{"compound": "wurtzite AlN with Sc on 33.3% of the cation sites", "system": "(0001) film at 0% biaxial strain, one quasi-random Al32Sc16N48 cell, lowest unconstrained path found for polarization reversal in 48 formula units", "method": "HSE06 on r2SCAN+rVV10 geometries", "remark": "not checked against measurements", "polarisation switching barrier [meV per formula unit]": 58.3}
{"compound": "TiN(111), with a full layer of O in the places of the next N, and H on one O in three, carrying the product of O-H* + RuO4 → O* and (RuO4·H)*", "system": "reaction RuO3(OH)* + H2 → (RuO3(OH)·H2)* (with its H-H bond parted), 0.93 nm² cell", "method": "RPBE//r2SCAN+rVV10", "remark": "not checked against measurements; other bonds change too; the path was followed in a higher electronic state; the reference surface relaxed to a lower form", "transition-state energy referenced to the reactants at infinite separation [eV]": 1.08}
{"compound": "Si substituting for Ti at the metastable form of the coincidence interface of C54 TiSi2(001) with N-terminated TiN(111)", "system": "one antisite atom per 1.38 nm², matched at 7:19 surface cells, rotated by 4.2°, TiN strained by -3.1% and -3.6%, with a the shortest axis and c the longest", "method": "RPBE", "remark": "the same calculation in r2SCAN missed its lab check; an idealized interface, with no sites tried inside the TiN; the clean interface may be only metastable; the fracture surfaces are metastable; the host has moments that may be an artifact; the conductor would break within itself first", "Rice–Wang change in the work of separation per antisite atom on the TiSi₂ fracture surface (negative if embrittling) [eV]": -1.88}
{"compound": "single layer of SnS-type SnSe", "system": "uniform polarization reversal at fixed lattice, at the transition state", "method": "r2SCAN+rVV10", "remark": "not checked against measurements", "shortest Sn–Se bond length for 5-coordinate Sn [Å]": 2.68, "largest Sn–Se interatomic distance for Sn with 5 neighbours [Å]": 3.28}
{"compound": "tBuNH2 adsorbed on Si(100)-(2×1), with one Cl on each dimer atom", "system": "coverage 0.85 per nm², reacted: its N on 1 Si, Cl came loose from the slab, and in the surface 1 Si-Cl bond opened", "method": "RPBE-D3//r2SCAN+rVV10", "remark": "not checked against measurements; other products may be lower", "adsorption energy with surface reaction, referenced to the gas-phase molecule (exothermic negative) [eV]": -0.03}
{"compound": "amorphous Ga₂O₃", "system": "O atom (bonded to 3 Ga; 3.70 Å from the defect) at an O vacancy (charge +2; the missing O was bonded to 3 Ga; nearest metals Ga at 2.0 Å, Ga at 2.1 Å, Ga at 2.7 Å, Ga at 3.0 Å and Ga at 3.0 Å)", "method": "HSE06 on r2SCAN geometries", "remark": "such values missed their lab check; a learned potential made the glass", "¹⁷O quadrupole coupling C_Q (eQV_zz/h) [MHz]": 5.79}
{"compound": "3L-WSe₂ with AbA/BaB/AbA stacking order", "system": "stacking written from the bottom layer up, anion sites capitalized", "method": "optB86b-vdW", "remark": "not checked against measurements", "V_2 − V_1 (mean electrostatic potential at each layer's atoms, layers numbered from the bottom) [mV]": 8.8, "V_3 − V_2 (mean electrostatic potential at each layer's atoms, layers numbered from the bottom) [mV]": -8.8}
{"compound": "CH₂C(N)CHO + O → CH₂C(N)CO + OH reaction with all species adsorbed on Cu(111)", "method": "optB88-vdW//rev-vdW-DF2", "remark": "the same calculation in rev-vdW-DF2 missed its lab check", "ETS − EIS, with the reactants adsorbed separately as the initial state [eV]": 1.44}
{"compound": "[NbO(C₃H₂O₄)(OH)₂(H₂O)]⁻(aq)", "system": "octahedral, singlet, ligand bound by 2 carboxyl O; ligand, in any protonation state: malonate", "method": "B3LYP-D4/C-PCM with 12 explicit outer waters", "mean length of the Nb–O bonds to the ligand's carboxyl donors [Å]": 2.112, "mean bond length ⟨Nb–O_oxo⟩ [Å]": 1.739, "d_avg(Nb–OH) [Å]": 1.954, "average Nb–Ow bond distance [Å]": 2.425, "number of H-bonds donated by the solute to the outer waters": 4, "number of solute–outer water hydrogen bonds with the solute as acceptor": 9}
{"compound": "gas-phase reaction BCl2(NHEt) → BCl2(NH2) + C2H4", "method": "r2SCAN-D4//PBE0-D3(BJ)", "remark": "not checked against measurements", "reaction enthalpy at 298 K [kJ mol⁻¹]": 79.2}
{"compound": "wet-etch step in which H₃PO₄ and H₃O⁺ in water jointly break the Si-O bond of the SiO₂ cluster model Si(OSiH₃)(OH)₂-OSiH₃", "system": "with 3 extra waters treated explicitly, 1 mol L⁻¹ preassembled etchant, via an associative path other than the lowest path identified", "method": "r2SCAN-D4/SMD//B3LYP-D4", "remark": "this method missed its lab check", "Gibbs energy of activation at 25 °C taken as the largest increase from the reactants or any preceding minimum [kJ mol⁻¹]": 66.9}
{"compound": "C2H4 adsorbed on bare monoclinic HfO2(-111)", "system": "coverage 0.76 per nm², intact", "method": "rev-vdW-DF2//r2SCAN+rVV10", "E_slab+ads − E_slab − E_ads,free [eV]": -0.53}
{"compound": "intermediate in the gas-phase oxidative addition of SiH₄ to RhCl(PF₃)₂ to give RhH(SiH₃)Cl(PF₃)₂", "system": "on the singlet surface, new bonds made with the old ones still present", "method": "ωB97X-D3(BJ)", "relative entropy at 298 K and 1 bar (vs. separated reactants) [J/(mol K)]": -138.9, "sum of Hirshfeld atomic charges Σq over the fragment from reactant 1 [e]": 0.03}
{"compound": "an O vacancy with added 2 F near the interface of amorphous Al2O3 on amorphous InGaZnO4", "system": "1.5 Å into the amorphous InGaZnO4 from interface 1", "method": "DFT-r2SCAN", "remark": "one site in one model; shallow levels aren't counted", "most stable charge state over the full EF range of the a-InGaZnO₄ bandgap [e]": 0.00}
{"compound": "polar orthorhombic (Pca21) ZrO2 with La on 6.25% of the cation sites and compensating vacancies on 1.56% of the O sites, with the dopants filling adjacent cation planes in turn, normal to the polar phase's b axis", "system": "stress-free, Zr30La2O63 cell, single domain, axis 1 the long one and 3 along the polarization as counted from fluorite", "method": "DFT-r2SCAN", "remark": "not checked against measurements", "e33 [C/m²]": -1.54, "e31 [C/m²]": -2.09, "e32 [C/m²]": -1.74, "e15 [C/m²]": -0.45, "e24 [C/m²]": 0.67}
{"compound": "interstitial O₂ in amorphous InGaZnO_x (In:Ga:Zn = 2:1:1)", "system": "charge 0, as a triplet O2 molecule, with O bonded to In at 2.61 Å, and O bonded to Zn at 2.30 Å", "method": "DFT-r2SCAN", "remark": "a learned potential made the glass", "distance between the two bonded oxygen atoms [Å]": 1.218, "harmonic frequency of the defect's highest localized mode with the host clamped [cm⁻¹]": 1467, "mean QTAIM charge of those O atoms [e]": -0.10}
{"compound": "amorphous TiO₂ surface with an OH density of 4.1 nm⁻²", "system": "reaction O-H* + MoCl5 → O-MoCl4* + HCl at a full inhibitor layer of acetylacetone (enol) (bound by Hacac + OH* → C5H7O2* + H2O; 2.0 per nm²), less one molecule per cell,, in-plane cell area 1.46 nm²", "method": "r2SCAN+rVV10", "remark": "one patch of a glass that a learned potential made", "dTS(H–Cl), reacting atoms [Å]": 1.33, "dTS(Mo–O), reacting atoms [Å]": 1.74, "reacting O-H distance at the transition state, shortest of 3 [Å]": 0.98, "TS O–H distance (reacting, longest of 3) [Å]": 2.68, "dTS(Mo–Cl), reacting atoms [Å]": 3.29}
{"compound": "H-terminated GaN(0001)", "system": "reaction GaCl(g) + H* → GaHCl* (insertion in a surface bond) at a surface Ga atom, three-quarters of the surface atoms H-terminated, A = 1.05 nm² per cell", "method": "ωB97M-V//r2SCAN+rVV10", "remark": "not checked against measurements", "reactant adsorption energy (negative if bound) [eV]": -1.72, "ΔE_rxn from the separated reactants to the product [eV]": -1.63}
{"compound": "low-density amorphous structure of InGaZnO₄ at 5.53 grams per cubic centimetre", "system": "Ga atom (with a share of the trapped electrons; neighbours O at 1.86, 1.86 and 1.93 Å; nearest metal In at 2.65 Å; 1.8 Å from the defect) at an O vacancy (charge 0; the missing O was bonded to 2 In and 1 Ga; nearest metals Ga at 1.8 Å, In at 1.8 Å, In at 2.7 Å, Ga at 2.9 Å and Zn at 3.3 Å)", "method": "LAK ΔSCF on r2SCAN geometries", "remark": "not checked against measurements; a learned potential made the glass", "Ga 2p core-level shift (CLS) from the mean Ga binding energy in the pristine film [eV]": -0.72}
{"compound": "krypton–palladium neutral-atom pair in isolation", "system": "lowest potential curve found, separated-atom asymptote set to zero", "method": "scalar-relativistic CCSD(T)", "remark": "not checked against measurements", "interatomic potential at 1 Å [eV]": 188.4, "interatomic potential at 1.1 Å [eV]": 117.3, "interatomic potential at 1.2 Å [eV]": 74.33, "interatomic potential at 1.3 Å [eV]": 47.66, "interatomic potential at 1.4 Å [eV]": 30.65, "interatomic potential at 1.5 Å [eV]": 19.61}
{"compound": "non-crystalline In–Ga–Zn oxide with [In]:[Ga]:[Zn] = 2:3:1", "system": "In atom (neighbours O at 2.14, 2.14, 2.14, 2.22, 2.24 and 2.32 Å; nearest metal Zn at 3.17 Å; 4.65 Å from the defect) at an O vacancy (charge +1; the missing O was bonded to 1 In, 1 Ga and 1 Zn; nearest metals Ga at 1.7 Å, Zn at 2.0 Å, In at 2.1 Å, In at 3.2 Å and Zn at 3.5 Å)", "method": "HSE06 on r2SCAN geometries", "remark": "a learned potential made the glass; this form is never the stable one in HSE06", "s contribution to the local spin moment in the PAW sphere [electrons]": 0.002, "p component of the local spin magnetization in the PAW sphere [electrons]": 0.001, "local d spin magnetization in the PAW sphere [electrons]": 0.000}
{"compound": "a-MoO₃ surface (4.1 OH nm⁻²) representing the native oxide of molybdenum", "system": "reaction [C4H9S]* + MoCl5 → Cl* + [C4H9S]MoCl4 at a full inhibitor layer of butanethiol (bound by BuSH + OH* → C4H9S* + H2O; 4.1 per nm²), 1.46 nm² supercell, gas pressure 10 Pa", "method": "transition-state theory on optB88-vdW//r2SCAN+rVV10", "remark": "not checked against measurements; a lower path may exist; from a constrained structure, not a true saddle; one patch of a glass that a learned potential made; with estimated vibrations", "log10 of the net rate per site in s⁻¹ at 250 °C, ignoring competing reactions": -5.8, "log10 of the net rate per site in s⁻¹ at 400 °C, ignoring competing reactions": -4.6, "log10 of the net rate per site in s⁻¹ at 550 °C, ignoring competing reactions": -3.8}
{"compound": "sodium platinum germanide Na₃Pt₄Ge₄", "space_group": "I-43m, #217", "system": "r2SCAN-relaxed structure", "method": "r2SCAN + spin-orbit coupling", "ρ₀λ product (constant mean free path approximation) [×10⁻¹⁶ Ω m²]": 27.0}
{"compound": "the gas-phase dissociation SF → S + F", "method": "r2SCAN-D4//ωB97X-D3(BJ)", "remark": "not checked against measurements", "bond dissociation energy D_0 [eV]": 3.72}
{"compound": "gas-phase reaction ZrCp2Me2 + H2O → ZrCp2Me(OH) + CH4", "method": "transition-state theory on ωB97M-V//PBE0-D3(BJ)", "remark": "not checked against measurements; the barrier from the reactants' complex may be much higher", "log10 of the pseudo-first-order rate coefficient (s⁻¹) at 200 °C under 100 Pa of the co-reactant": -1.4, "log10 of the pseudo-first-order rate coefficient (s⁻¹) at 300 °C under 100 Pa of the co-reactant": -0.9, "log10 of the pseudo-first-order rate coefficient (s⁻¹) at 400 °C under 100 Pa of the co-reactant": -0.5}
{"compound": "freestanding (001)-oriented ZrO₂ thin film 4 cation layers thick, cut from the ferroelectric orthorhombic Pca2_1 phase", "system": "polar axis along c, clean surfaces, labeled by the as-cut polarization", "method": "r2SCAN+rVV10", "remark": "not checked against measurements; the film left that phase as it relaxed, and what it became depends on the search", "mean bond distance from O to its 2 nearest-neighbor cations at the surface the polarization points away from [Å]": 2.04, "mean Bader charge on O atoms coordinated to 2 cations on the negatively poled surface [e]": -1.28, "mean bond distance from O to its 3 nearest-neighbor cations at the surface the polarization points away from [Å]": 2.07, "mean Bader charge on O atoms coordinated to 3 cations on the negatively poled surface [e]": -1.30, "mean bond distance from O to its 4 nearest-neighbor cations at the surface the polarization points away from [Å]": 2.26, "mean Bader charge on O atoms coordinated to 4 cations on the negatively poled surface [e]": -1.37}
{"compound": "gaseous SnOBr", "system": "name: bromooxotin", "method": "ωB97X-D3(BJ)", "E_ZPE [eV]": 0.059}
{"compound": "breaking of the germanium–silicon bond of Ge(SiH₃)(OH)₂-SiH₃, a cluster mimicking SiGe, by the F⁻ anion with the NH₄⁺ cation in water", "system": "associative reaction path, 1 M etchant as a preformed complex, 3 added explicit waters", "method": "PBE0-D3(BJ)/SMD//B3LYP-D4", "remark": "this method missed its lab check; the change with temperature is unreliable; ωB97M-V's barriers for Ge and SiGe are far above those from measured etch rates", "log10 of the Eyring rate constant per bond (s⁻¹) at 80 °C and 1 M preassociated etchant": -8.0}
{"compound": "the gas-phase reaction [BCl2(NH2)]2 → 2 BCl2(NH2)", "method": "a collision-limit estimate on ωB97M-V//PBE0-D3(BJ)", "remark": "not checked against measurements", "common logarithm of an upper bound on the high-pressure-limit rate constant in s⁻¹ at 200 °C": 12.9}
{"compound": "vertical stack of GaSe-type monolayer AlS (top) and polar monolayer α-In₂Se₃ (bottom)", "system": "2×2 on √3×√3 cells, rotated by 30°, the polar layer strained to fit, the polar layer's dipole towards GaSe-type AlS, which lies on its fourfold side", "method": "rev-vdW-DF2 with spin-orbit coupling", "remark": "not checked against measurements", "conduction band offset (GaSe-type AlS's edge minus the polar layer's) [eV]": 0.294, "conduction band edge of GaSe-type AlS relative to the vacuum below the polar layer [eV]": -5.498}
{"compound": "8-formula-unit perovskite SrHfO₃ cell containing 1 Hf in place of Sr and 1 vacant Sr site", "system": "lowest arrangement found, stress-free, space group Pmm2, pseudocubic axes a ≤ b ≤ c", "method": "r2SCAN+rVV10", "remark": "this method missed its lab check", "polar soft-mode frequency ωSM along a [cm⁻¹]": 54, "soft-mode wavenumber along b [cm⁻¹]": 79, "ω_soft (E ∥ c) [cm⁻¹]": 195, "fraction of the a-axis ionic permittivity due to the soft mode": 0.32, "soft-mode fraction of the ionic dielectric constant along b": 0.12, "Δε_soft/ε_ion along c": 0.24}
{"compound": "monoclinic (P21/c) HfO2 with Si on 6.25% of the cation sites", "system": "clamped to the polar phase's (001) plane at +3% biaxial strain, in its own lowest orientation, one quasi-random Hf30Si2O64 cell", "method": "r2SCAN+rVV10", "⟨Z*⟩ of Si [e]": 4.04, "⟨Z*⟩ of Hf [e]": 5.08, "⟨Z*⟩ of O [e]": -2.51}